With hybrid DFT (HSE06), we obtain for V_O near the a-Al<sub>2</sub>O<sub>3</sub>/β-Ga<sub>2</sub>O<sub>3</sub>(-201) interface (3-coordinated site (all Al) in amorphous Al<sub>2</sub>O<sub>3</sub>, 1.9 Å away from interface 2) (remark: one site in one model; this method missed its lab check) an isotropic 27Al hyperfine parameter at the most spin-polarized atom in charge state +1 of 608.3 MHz.
Calculations on the band of the Sb-H stretch of SbH2 bonded to Ge (2 modes per cell) at the reacting site after the step SbH3(g) → SbH2* + H* (at the two atoms of one dimer (bare Ge and bare Ge)) on otherwise H-terminated Si(001)-2×1 (simulation cell of 2.4 nm²) with r²SCAN+rVV10 (remark: the product may have lower forms) yield a ⟨d⟩ of the stretching bonds of 1.721 Å and a Cartesian harmonic force constant k coupling the two atoms along their bond of 13.5 eV/Å².
Calculations on a single Sb_Al defect in the first atomic layer of Al<sub>3</sub>Sc(111) (Al/Sc termination) with RPBE on rescaled rev-vdW-DF2 geometries (remark: the same calculation in rev-vdW-DF2 missed its lab check on pure metals) yield a substitution energy of Sb for Al (Sb referenced to gas-phase SbH<sub>3</sub> minus 3/2 H<sub>2</sub>, Al to solid Al) of -1.88 eV and a segregation energy E<sub>seg</sub> with respect to the same type of site at a depth of 4.9 Å (negative if this site is favoured) of -1.40 eV.
With HSE06 (relaxed in HSE06) + transition-state theory with r²SCAN prefactors, we obtain for H interstitial in amorphous InGaZnO<sub>4</sub> (realization no. 4 of the 168-atom cell) (remark: a learned potential made the glass; the activation energy is too high, to judge by measurements; the highest saddle's energy is only estimated) a base-10 logarithm of the defect diffusivity in cm²/s at 100 °C in the +1 charge state of -19.9, a base-10 logarithm of the defect diffusivity in cm²/s at 200 °C in the +1 charge state of -15.8, a base-10 logarithm of the defect diffusivity in cm²/s at 300 °C in the +1 charge state of -13.0 and a base-10 logarithm of the defect diffusivity in cm²/s at 400 °C in the +1 charge state of -11.1.
Calculations on MoCl5 adsorbed on native oxide of Co metal (wurtzite CoO(0001) model, 5.7 bridging OH groups per nm²) (supercell area of 1.40 nm²) with transition-state theory on rev-vdW-DF2//r²SCAN+rVV10 (remark: not checked against measurements; includes a rearrangement of the surface; this method nearly closes the oxide's gap) yield an Arrhenius activation energy E<sub>a</sub>,des for desorption of the intact molecule, T = 250 °C of 3.95 eV, a log10 of the rate coefficient for molecular desorption in s⁻¹ at 150 °C of -29.6, a log10 of the rate coefficient for molecular desorption in s⁻¹ at 250 °C of -20.5, a log10 of the rate coefficient for molecular desorption in s⁻¹ at 350 °C of -14.4 and a log10 of the rate coefficient for molecular desorption in s⁻¹ at 450 °C of -10.1.
With PBEsol on HSE06 geometries, we obtain for the mean line of the regular Si atoms inside the amorphous SiO2 in a stack of a-SiO<sub>2</sub>/β-Ga<sub>2</sub>O<sub>3</sub>(010) (remark: one small model of the interface; the frozen core made Si's shifts 12% too large in test molecules) a σ of the initial-state Si 2p core-level shifts over atoms of 0.20 eV.
Calculations on the B interstitial (B<sub>i</sub>) in GaAl<sub>7</sub>N<sub>8</sub> [Cm] (ordered alloy) with r²SCAN with HSE06 band edges (remark: a lower state may be missing; an unsure finite-size correction; such peaks were too low in GaN) yield a peak emission energy E<sub>em</sub> for electron capture at charge +3 (if radiative) of 1.84 eV.
With rev-vdW-DF2, we obtain for the reaction SiH2OC(CH3)(CHC(CH3)(O))* → SiHOC(CH3)(CHC(CH3)(O))* + H* on Ni/Si-terminated NiSi(010) (axes b < a < c) (remark: not checked against measurements) a ΔE of reaction with adsorbates at infinite separation of 0.05 eV.
With DFT (r2SCAN), we obtain for silicon at the Σ7 (21-30)[0001] symmetric tilt grain boundary in hcp ruthenium (substitutional at the most compressed Ru site, one solute per 0.61 nm²) (remark: this method missed its lab check) an energy of the segregated solute minus that of the solute on a substitutional site in bulk Ru of -1.14 eV.
With PBE0-D3(BJ), we obtain for gaseous BMe(OH)2 a dipole moment of 1.47 D, an E(HOMO) of -9.23 eV, a calculated ΔE<sub>HOMO</sub>-LUMO of 8.88 eV, a zero-point vibrational energy of 186.5 kJ/mol, a S° at T = 298 K of 298 J/(mol K) and a strongest IR band position (harmonic) of 1395 cm-1.
Calculations on the isolated neutral Al–Ca diatomic system (lowest electronic state found, relative to the separated-atom limit) with scalar-relativistic ωB97M-V (remark: not checked against measurements) yield a pair potential V(r) at r = 0.15 Å of 9323.3 eV, a pair potential V(r) at r = 0.2 Å of 5358.7 eV, a pair potential V(r) at r = 0.25 Å of 3369.4 eV, a pair potential V(r) at r = 0.3 Å of 2291.3 eV, a pair potential V(r) at r = 0.35 Å of 1654.4 eV and a pair potential V(r) at r = 0.4 Å of 1184.9 eV.
With r²SCAN+rVV10//rev-vdW-DF2, we obtain for the reaction Ir(EtCp)(cod)* → Ir(cyclo[CH2CH2CHCHCH2CHCHCH])(EtCp)* + H* on Al/Ir-terminated IrAl(110) precovered with 4.5 Al per nm² (1.79 nm² cell, cod: 1,5-cyclooctadiene) (remark: the same calculation in rev-vdW-DF2 missed its lab check on clean surfaces' barriers) an activation energy from the adsorbed reactant of 0.87 eV and an energy of the activated complex relative to the reactant in the gas phase of -2.27 eV.
With r²SCAN + Boltzmann transport with a constant mean free path, we obtain for Na5Sn2 [R-3m] (r2SCAN structure) (remark: this method missed its lab check; a component's sign depends on the scattering that is assumed) a weak-field ordinary Hall coefficient at 295 K with the magnetic field along the a axis of 11.2 ×10⁻¹⁰ m³/C, a low-field ordinary Hall coefficient R<sub>H</sub> at 295 K for B ∥ c of -0.192 ×10⁻¹⁰ m³/C and an ordinary R<sub>H</sub> at 295 K (low-field limit, directional average, negative if electron-like) of 7.38 ×10⁻¹⁰ m³/C.
With DFT (r2SCAN), we obtain for the Cu surface vacancy on C2/m CuAl(001) with Al/Cu termination (β = 125° unit cell, ideal cut with the energetically most stable termination) (remark: not checked against measurements) an attempt frequency ν<sub>0</sub> (Vineyard) along [0-10] of 7.7 THz and an abs(ν‡), imaginary mode at the transition state, along [0-10] of 1.9 THz.
With HSE06 ΔSCF on r²SCAN+rVV10 geometries, we obtain for a C atom (in C2H6FSi; bonded to 3 H and Si; one of 2 alike) of reacted SiMe3F (split into C2H6FSi (on Al and O) and CH3 (on Al)) on clean (0001)-oriented α-Al<sub>2</sub>O<sub>3</sub> surface (adsorbate coverage of 0.73 per nm²) (remark: not checked against measurements; other products may be lower) a core-level C 1s binding-energy shift (relative to C bonded to 3 H and Si in gaseous SiMe3F) of -0.61 eV.
Calculations on an O vacancy with added NH near the interface of amorphous SiO2 on amorphous InGaZnO4 (model 2) (1.3 Å into the amorphous InGaZnO4 from interface 2) with TASK (remark: one site in one model; the glass itself may hold the carrier; the passivant doesn't stay bonded at the defect; includes a wider rearrangement of the stack; an unsure charge correction; the same calculation in HSE06 missed its lab check) yield an E(+4/+3) − E<sub>V</sub>, with E<sub>V</sub> of amorphous InGaZnO<sub>4</sub> of 0.48 eV.
With harmonic transition-state theory on optB88-vdW//rev-vdW-DF2, we obtain for MoO<sub>2</sub>(NH<sub>2</sub>)Cl* dissociation to MoO<sub>2</sub>(NH)Cl* and H* on the Mo/N termination of β-Mo<sub>2</sub>N(001) (remark: the same calculation in rev-vdW-DF2 missed its lab check on barriers; the program warned about an electronic state) a base-10 logarithm of the per-site reverse rate constant in s⁻¹ at 300 °C and unit coverages of 3.3.
With transition-state theory on r²SCAN+rVV10, we obtain for the reaction [C2H3O2]* + Ti(NMe2)4 → NMe2* + [C2H3O2]Ti(NMe2)3 (Ti(NMe2)4 = tetrakis(dimethylamido)titanium) at a full inhibitor layer of acetic acid (bound by AcOH + OH* → C2H3O2* + H2O; 3.4 per nm²) on a-SiO<sub>2</sub> with an OH site density of 4.1 sites/nm² (1.45 nm² surface unit cell, gas-phase pressure of 10 Pa) (remark: not checked against measurements; from a constrained structure, not a true saddle; one patch of a glass that a learned potential made; the slab has a lower form; with estimated vibrations) an Arrhenius activation energy for reaction from the adsorbed state (250 °C) of 0.68 eV, a log10(ν / s⁻¹) of the reaction out of the adsorbed state at 250 °C of 8.4, a log10 of the surface reaction rate constant relative to the adsorbed state, k in s⁻¹, T = 250 °C of 1.8, a log10 of the reverse rate constant in s⁻¹ at 250 °C of 11.4 and a log10 of the reaction probability at 250 °C of -11.1.
With a collision-limit estimate on ωB97M-V//PBE0-D3(BJ), we obtain for the gas-phase reaction MoF5 → MoF4 + F (remark: not checked against measurements) a maximum possible log10 k∞ at 200 °C, k∞ in s⁻¹ of -25.5, a maximum possible log10 k∞ at 300 °C, k∞ in s⁻¹ of -18.1 and a maximum possible log10 k∞ at 400 °C, k∞ in s⁻¹ of -12.9.
With harmonic transition-state theory on RPBE//rev-vdW-DF2, we obtain for the reaction SiI3OCH(CH2N(CH3)2)(CH3)* → SiI2OCH(CH2N(CH3)2)(CH3)* + I* on Si-terminated NiSi2(111) (remark: the reactant is unbound in this method, so this means little) a base-10 logarithm of the forward reaction rate constant in s⁻¹ at 200 °C of 10.3, a base-10 logarithm of the forward reaction rate constant in s⁻¹ at 300 °C of 10.8 and a base-10 logarithm of the forward reaction rate constant in s⁻¹ at 400 °C of 11.2.
With r²SCAN+rVV10, we obtain for the etch reaction SrF2(s) + CH3OH(g) → SrF(OCH3)(g) + HF(g) of SrF<sub>2</sub> in its bulk form [Fm-3m] an overall reaction energy per removed atom of 5.35 eV.
With rev-vdW-DF2, we obtain for SiIOH* → SiOH* + I* on the Si-terminated (10-11) surface of hexagonal MoSi<sub>2</sub> (remark: the saddle has no imaginary mode on a rigid slab; the barrier may be too low, as DFT didn't follow the whole path) a Si-I bond length in the transition state (breaking bond) of 4.03 Å, a q<sub>Bader</sub>(ads) at the TS of -0.29 e and a zero-point vibrational energy correction to the forward reaction barrier of -0.03 eV.
With DFT (LDA), we obtain for monoclinic (P21/c) HfO2 with Dy on 12.5% of the cation sites and compensating vacancies on 3.12% of the O sites (stress-free, one quasi-random Hf28Dy4O62 cell) a ⟨ε^S⟩, static relative permittivity of 17.2, a smallest principal component of the clamped static dielectric tensor of 14.8, a second-largest principal static permittivity at constant strain of 17.6 and a largest principal static ε<sub>r</sub> at constant strain of 19.3.
With a mean-field microkinetic model on optB88-vdW//rev-vdW-DF2 (worse than guessing on published processes), we obtain for thermal ALD of Ir on Ir(111) from Ir(Me-amd)(CO)2, then CH3OH (doses: 10 Pa for 2 s then 100 Pa for 10 s, with 5 s purges, Me-amd: N,N'-dimethylacetamidinate) (remark: this model missed its lab check; the model has no sink for the precursor's carbon, so any that stays limits growth; unlimited, CVD-like growth from an endless supply of gas, with solid C favoured) a net GPC (Ir, 300 °C) of 28 atoms/nm² and a net GPC (Ir, 400 °C) of 400 atoms/nm².